DFT results

Crystal  Symmetry  Theory  Mean interband ε2 from 800 to 2500 nm
Zr2NiP2  P63/mmc  r2SCAN  36
PaSc2Co2  Immm  r2SCAN  28
tetragonal Y5GaTe4  #87  r2SCAN+rVV10  7.5
Ti4MnIr5  P4/mmm  r2SCAN  28
hexagonal Sc3Rh2PdGa3  #189  r2SCAN  41
orthorhombic La2YGa4  #71  r2SCAN  25
rhombohedral La2Pd6Al  #166  r2SCAN  18
MgZr3Pd12  P4/mmm  r2SCAN  14
orthorhombic La3Ni2Si3  #63  r2SCAN  29
SrAgAl2  Cmcm  r2SCAN  26
monoclinic Ca2HfNbAs4  #10  r2SCAN  14
Au6Zn  P4/mmm  r2SCAN  43